orthorhombic Ti-Ta-Al compound Ti2TaAl9 (Fmmm), neutral hydrogen at an interstitial site (H_i), 36-atom cell, from the pure elements by r2SCAN+rVV10 (remark: doubtful: it includes the strain energy of another functional's geometry) -> ΔEf 0.2 eV
monoclinic As1 B6 P5 (Cm), neutral arsenic self-interstitial (As_i), 24-atom cell, from the pure elements by r²SCAN -> ΔEf 9.2 eV